First-principles data

At the PBEsol level, iron substituting for tantalum in tantalum disilicide (No. 151) (1 out of 9) shows a substitutional energy of 1.6 eV. At the HSE06 level, vanadium substituting for chromium in CrSc2C2 (No. 12) (1 out of 6) (remark: doubtful: it includes the strain energy of another functional's geometry) shows a substitutional energy of -1.5 eV. According to r²SCAN+rVV10, manganese substituting for gold in AlAgAu2Te4 (No. 121) (1 out of 8) (remark: doubtful: it includes the strain energy of another functional's geometry) has a substitutional energy of -1.2 eV. At the PBEsol level, carbon substituting for nitrogen (site 2 of 2) in Ga7N2P3As2 (No. 1) (1 out of 4) (remark: doubtful) shows a substitutional energy of 1.7 eV.